- Rh4PtZn5 in P4/mmm, #123: r2SCAN average Bader volume of Rh 16.1 Å³, average Bader volume of Pt 18.2 Å³, average Bader volume of Zn 10.3 Å³